When Cu₅S₂SeTe₂ [R3m, no. 160] is calculated with HSE06, the average volume per atom is 21 Å3/atom.

We ran r2SCAN on Sc₂Ni₅RhB₄ (scandium nickel rhodium boride) [Cmmm, no. 65] (remark: doubtful: the cell and its end members may not have kept one structure) and found that its E_mix (ref. ScRh₃B₂ and ScNi₃B₂, both P6/mmm) is -3.135 meV per atom.

When the W-Rh compound W₃Rh [Pm3̄m, no. 221] is calculated with PBEsol+DMFT, the largest long-lived d-shell local moment in the paramagnetic state is 0.049 μB, the largest unscreened (instantaneous) d-shell local moment is 1.272 μB and the m*/m_band is 1.026.

When Ag₂WTe₄ (silver tungsten telluride) [I4̄2m, no. 121] is calculated with LDA (remark: without LO-TO splitting), the highest-frequency Γ mode without LO–TO splitting is 231 cm-1.